First-principles data

At the HSEsol level, monoclinic Mg8Sb15SeSn8 in No. 5 shows a density of 4.73 g/cm3 and an E_compound − E_competing phases of 74 meV/atom.
At the r2SCAN meta-GGA level, orthorhombic B4HfTa3 in No. 25 shows a density of 13.69 g/cm3, an E_compound − E_competing phases of 1 meV/atom, a cohesion energy of 7.74 eV per atom and a DOS at the Fermi level of 0.21 per eV per atom.